First-principles data

ScHf$_{2}$N$_{3}$(10$\bar{1}$2) (space group P$\bar{3}$m1) was studied in r²SCAN, where its vacuum work function equals 1.93 eV.

Within r²SCAN, CoIn$_{3}$ (space group P4$_{2}$/mnm) is found to have a magnetic moment of 0.00 μB per atom.